Simulation summary

Within LDA, the titanium selenide Ti2Se3 (space group R-3c) is found to have a DOS near E_F (about ±0.2 eV) of 0.810 states/eV per atom. Within PBEsol+SOC, the manganese cobalt germanide Mn2CoGe (space group F-43m) (+1.5% uniaxial strain along [001], other dimensions held) is found to have a DOS near E_F (about ±0.2 eV) of 1.549 states/eV per atom, a maximum local spin moment of 2.856 μB and a maximum on-site orbital magnetic moment (absolute value) of 0.064 μB.